Simulation summary

* amorphous SiO2 surface bearing 1.4 free OH groups per square nanometer, etch step (*O)SiF3 + HF(g) → *OH + SiF4(g) (HF breaking the last Si-O back bond, with a neighbouring group of the surface as the proton's relay; once the site has reacted with 2 HF), at the Si that starts bonded to F at 1.56, F at 1.57, F at 1.58 and O at 1.59 Å, whose 1.59 Å bond breaks, 1.45 nm² cell: r2SCAN+rVV10 (remark: this method missed its lab check on barriers; a higher saddle may lie on the way; one patch of a glass that a learned potential made; one site of one small amorphous model; the saddle covers only a later part of the step; the saddle covers only part of the step; the surface is metastable, as it has a lower form) backward activation energy Ea,b (adsorbed products as reference) 1.81 eV
* a-Si2N2O with coverages of 1.7 nm⁻² for NH2, 3.4 nm⁻² for OH and 3.4 nm⁻² for NH, etch step (*NH)2(*O)Si(OH) + HCl(g) → (*NH)2SiCl(OH) + *OH (HCl breaking the Si-O back bond), at the Si that starts bonded to O at 1.62, O at 1.66, N at 1.70 and N at 1.73 Å, whose 1.66 Å bond breaks, 1.18 nm² cell: rev-vdW-DF2//r2SCAN+rVV10 (remark: r2SCAN+rVV10 missed its lab check on barriers; a higher saddle may lie on the way; its edge-sharing tetrahedra may be unusually reactive; one patch of a glass that a learned potential made; one site of one small amorphous model; the saddle covers only a later part of the step; the saddle covers only part of the step; the surface is metastable, as it has a lower form) backward barrier 0.89 eV
* H-passivated InN(0001), except at the reaction site, reaction CH3* + H* → CH4(g) (recombinative desorption) at two neighbouring top atoms (In-CH3 and In-H), H on three top atoms in four, 1.30 nm² cell: r2SCAN+rVV10 (remark: this method missed its lab check on barriers; its electronic state is in doubt) energy barrier of the reverse surface reaction, from adsorbed products 1.61 eV
* O vacancy near the interface of SiO2 on relaxed Si0.25Ge0.75(001), 0.1 Å into the Si0.25Ge0.75 from interface 1, total charge 0, reaction: Si-Si + H2 → Si-H + H-Si: r2SCAN meta-GGA (remark: one path at one site in one model; may include a change elsewhere in the stack; not checked against measurements) backward barrier 1.99 eV
* O vacancy near the interface of SiO2 on both polar faces of 4H-SiC, 3.1 Å into the amorphous SiO2 from interface 1, the Si face, (0001), of 4H-SiC against SiO2, total charge 0, reaction: Si-Si + NH3 → Si-NH2 + H-Si: HISS (remark: one path at one site in one model; the bonds that change differ from those named; an end point may not be fully relaxed; the products have a lower arrangement; not checked against measurements) backward barrier 2.05 eV
* Si dangling bond (two O neighbors and one Si neighbor) near the interface between SiO2 and Si0.75Ge0.25(110) pseudomorphically strained to Si, 1.4 Å into the amorphous SiO2 from interface 1, total charge 0, reaction: Si-F + H2O → Si-OH + HF: HISS (remark: one path at one site in one model; an end point may not be fully relaxed; not checked against measurements) backward barrier 1.05 eV
* fluorine-passivated Si(100)-2×1 surface with one fluorine atom on each dimer atom, etch step (*Si)2(*SiF)SiF + Cl2(g) → (*Si)2SiClF + *SiClF (Cl2 breaking the Si-Si dimer bond), 1.18 nm² cell: HSE06-D3(BJ)//r2SCAN+rVV10 (remark: r2SCAN+rVV10 missed its lab check on barriers; a lower path may exist; for an etchant aimed at that atom, though a free one may go elsewhere; the molecule's second half may instead land elsewhere or escape) backward barrier 3.94 eV
* hydroxyl-terminated hexagonal La2O3(0001) with a surface OH density of 10.0 nm⁻², reaction O-H* + AlMe3 → O-AlMe2* + CH4 (first ligand exchange), 1.20 nm² cell: r2SCAN+rVV10 (remark: this method missed its lab check on barriers; other bonds change too) energy barrier of the reverse surface reaction, from adsorbed products 1.92 eV
* dangling bond on a Si atom back-bonded to two Si atoms and one O atom near the HfO2/SiO2/Si(001) interface (model 2), 0.5 Å into the Si from interface 1, the upper (001) face of Si against SiO2, total charge 0, reaction: Si• + HF → Si-F + H: LC-ωPBE (remark: one path at one site in one model; the released atom ends up bonded, not free; an end point may not be fully relaxed; not checked against measurements) backward barrier 3.42 eV
* near-interface Si dangling bond with three O neighbours in SiO2/Si(001) (model 4), 3.3 Å into the amorphous SiO2 from interface 1, total charge 0, reaction: Si• + H2O → Si-OH + H: RPBE (remark: one path at one site in one model; the bonds that change differ from those named; a higher saddle may be missing; only one step of a longer route, starting from an intermediate; not checked against measurements) backward barrier 0.50 eV
* SiO2 on fully strained Si0.5Ge0.5(001) (a∥ = a_Si), Si dangling bond (backed by two Si and one Ge, a model of the Pb1 centre) near the interface, 1.0 Å into the Si0.5Ge0.5 from interface 1, total charge -1, reaction: Si-H → bare Si + H in a nearby bond: HSE06 hybrid DFT (remark: one path at one site in one model; the bonds that change differ from those named; this method missed its lab check) backward barrier 0.31 eV
* N vacancy near the SiO2/Al0.25Ga0.75N interface, polar faces of Al0.25Ga0.75N, 0.7 Å into the Al0.25Ga0.75N from interface 2, the N face, (000-1), of Al0.25Ga0.75N against SiO2, total charge +2, reaction: H in the N vacancy → the vacancy + H on a nearby anion: r2SCAN meta-GGA (remark: one path at one site in one model; may include a change elsewhere in the stack; the products have a lower arrangement; not checked against measurements) backward barrier 1.50 eV, energy change of the reaction (products minus reactants) 0.13 eV
* β-Si3N4(0001) with 6.0 NH2 and 6.0 NH per nm², reaction Al-N-H* + SiH2I2 → Al-N-SiH2I* + HI (next cycle's ligand exchange; following N-H* + AlMe3 → N-AlMe2* + CH4 and then N-AlMe2* + NH3 → N-AlMe(NH2)* + CH4 and then N-AlMe(NH2)* + NH3 → N-Al(NH2)2* + CH4; the grafted Al is bonded to one N and two NH2 of the surface), 1.50 nm² cell: HSE06-D3(BJ)//r2SCAN+rVV10 (remark: r2SCAN+rVV10 missed its lab check on barriers; a barrierless path may exist; a higher saddle may lie on the way; the saddle covers only a later part of the step; the saddle covers only part of the step) reverse energy barrier from the product state before desorption 0.57 eV
* F-covered Ta(110) (3.3 F atoms per nm² on the terrace), etch step *TaF3 + *F → TaF4(g) (the Ta is an adatom, and takes F from the terrace), 1.23 nm² cell: rev-vdW-DF2//r2SCAN+rVV10 (remark: not checked against measurements; a lower path may exist) transition-state energy relative to the adsorbed products 0.61 eV
* As dangling-bond centre with one As, one Ga and one In neighbour near the interface of Al2O3 and As-terminated In0.5Ga0.5As(001), 1.3 Å into the In0.5Ga0.5As from interface 1, the upper As-terminated (001) face of In0.5Ga0.5As against Al2O3, total charge 0, reaction: As• + NH3 → As-NH2 + H: r2SCAN meta-GGA (remark: one path at one site in one model; the released atom ends up bonded, not free; an end point may not be fully relaxed; may include a change elsewhere in the stack; more than one step, with one saddle converged; the path dips below its end; not checked against measurements) backward barrier 0.61 eV
* GaN(0001) with NH2 (θ = 0.75) and NH3 (θ = 0.25) coadsorbed on separate surface Ga atoms, etch step *Ga + *NH2 + HBr(g) → *Ga-Br + NH3(g) (HBr turning NH2 into NH3), 1.05 nm² cell: rev-vdW-DF2//r2SCAN+rVV10 (remark: not checked against measurements; a higher saddle may lie on the way; the polar slab has an unscreened field; the saddle covers only a later part of the step; the saddle covers only part of the step; the saddle may be that of another motion) transition-state energy relative to the adsorbed products 0.82 eV
* Si4O5N2/Si(001) interface, Si dangling bond (backed by three Si, a centre of the Pb family) near the interface, 0.9 Å into the Si from interface 1, total charge -1, reaction: Si-H → bare Si + H in a nearby bond: HSE06 hybrid DFT (remark: one path at one site in one model; an end point may not be fully relaxed; more than one step, with one saddle converged; the path dips below its end; the products have a lower arrangement; this method missed its lab check) backward barrier 0.38 eV
* bare NiO(100) surface, etch step SF4(g) → F (on 1 Ni) + SF3 (on 2 Ni and 1 O), with the surface's Ni-O parted (SF4 breaking its S-F bond), 1.38 nm² cell: r2SCAN+rVV10 (remark: not checked against measurements; no Hubbard U; the path starts from an adduct; the saddle covers only a later part of the step; the saddle covers only part of the step) barrier height for the reverse reaction 0.15 eV